Simulation summary

Compound, Space group, System, Method, Result
KNiP₃O₉, "R3, No. 146", "+1.5% biaxial strain in (11-20), no Poisson relaxation", PBE, mean nearest-neighbour (NN) spacing 1.663 angstrom; minimum distance from P to its nearest neighbors 1.501 angstrom; longest P–neighbour distance in the first coordination sphere 1.638 angstrom
Pb3ZrHf2O9, Pm, on the lattice of Pb3ZrTi2O9, PBE, mean nearest-neighbour (NN) spacing 2.095 angstrom; mean distance between the hafnium site and the 5 closest atoms 2.017 angstrom